DFT results

| Crystal | Space group | Theory | Remark | Heat of formation [eV/atom] |
|---|---|---|---|---|
| rhombohedral AsIn$_6$NP$_4$ | R3 | DFT-LDA | - | -0.17 |
| HfRhPdAg | Pmmm | TPSS | doubtful: it includes the strain energy of another functional's geometry | -0.62 |
| SrPb2SnTe4 | P2/m | GGA-PBEsol | - | -0.67 |
| monoclinic Cd$_2$Hg$_4$OSTe$_4$ | C2 | DFT-LDA | doubtful: it includes the strain energy of another functional's geometry | -0.26 |
| tetragonal As$_3$AuTi$_2$ | P$\bar{4}$m2 | r²SCAN | - | -0.58 |
| tetragonal CuGaY$_2$ | P4/mmm | PBEsol+SOC | doubtful: it includes the strain energy of another functional's geometry | -0.42 |
| tetragonal Pt$_3$Ti$_5$ | P$\bar{4}$m2 | rev-vdW-DF2 | doubtful: it includes the strain energy of another functional's geometry | -0.84 |
| cubic Cu$_4$InLa | F$\bar{4}$3m | GGA-PBEsol | - | -0.22 |